DFT results

crystal; space group; case; theory; D(E) averaged from about 0.4 eV below to about 0.4 eV above EF [states/eV per atom]
Ir3Ni; P-6m2; neutral Ni-on-Ir antisite (next to 9 Ir and 3 Ni), 36-atom cell; r2SCAN meta-GGA; 1.330